HfZr₇V₆Fe₆W₄ (R3m) was studied in MACE-MPA-0 (machine-learned potential), where its transverse acoustic velocity vT in polycrystalline form equals 2.351 km s⁻¹ and its Debye temperature ΘD from the average sound velocity equals 310.0 K. Within HLE17, the (110) surface of HgZnSSe (P2221) (8.1 Å film) is found to have an ionization potential of 7.2 eV.